First-principles data

## SSeZn2 in P3m1, (11-20) slab, d_slab = 5.8 Å
GGA-PBEsol results
E_vac − E_CBM: 3.5 eV